Crystal  Space group  Method  Formation energy from the elements [eV/atom]
Li2HgPb  P4/mmm  DFT-r2SCAN  -0.34
ZrMnGe2  Pbam  DFT-r2SCAN  -0.55
Mn2O3F  Cmcm  r2SCAN+U  -2.07
CrNpF6  R-3  r2SCAN+U  -3.55
Li2SrSiSe4  I-42m  DFT-r2SCAN  -1.39
Nb12O29(SeO4)  C2  DFT-r2SCAN  -2.70
La5Mg4Ga  P4/mmm  DFT-r2SCAN  -0.22
V2O3F3  Cm  r2SCAN+U+rVV10  -2.59